Calculated properties

We ran r2SCAN on orthorhombic CoNi4Sb4Te (Cmcm, #63) and found that its K0 is 114 GPa.

When trigonal MnAg3Sn4 (P-3m1, #164) is calculated with r2SCAN, the K0 is 67 GPa.

We ran r2SCAN on orthorhombic Ir6ZnGa5 (Immm, #71) and found that its K0 is 247 GPa.

We ran r2SCAN on tetragonal Ba3Bi2O6 (I4/mmm, #139) and found that its K0 is 78 GPa.

When tetragonal KMn5Ge3 (P4/nmm, #129) is calculated with r2SCAN, the K0 is 27 GPa.

We ran r²SCAN+U on cubic Lu2Ni2O7 (Fd-3m, #227) and found that its K0 is 219 GPa.

We ran r²SCAN+rVV10 on monoclinic Y2Mg3ONSe3Br (P21/m, #11) and found that its K0 is 74 GPa.

When Ba2ThPd3 (Immm) is calculated with r2SCAN, the K0 is 33 GPa.

We ran r2SCAN on MgZrF6 (R-3) and found that its K0 is 10 GPa.

We ran r2SCAN on rhombohedral Li2Cu2Al (R-3m, #166) and found that its K0 is 65 GPa.

We ran r²SCAN+rVV10 on tetragonal Pt3Te (I4/mmm, #139) and found that its K0 is 74 GPa.

When tetragonal HfTaC2 (P4/nmm, #129) is calculated with r2SCAN, the K0 is 290 GPa.

We ran r2SCAN on Ta7Ru16Al9 (Fm-3m) and found that its K0 is 254 GPa.

When trigonal Zr30In5CBi18 (P-31m, #162) is calculated with PBEsol, the K0 is 104 GPa.

We ran r2SCAN on cubic Ra2LaSbO6 (Fm-3m, #225) and found that its K0 is 128 GPa.

When trigonal LaErO3 (P3m1, #156) is calculated with r2SCAN, the K0 is 135 GPa.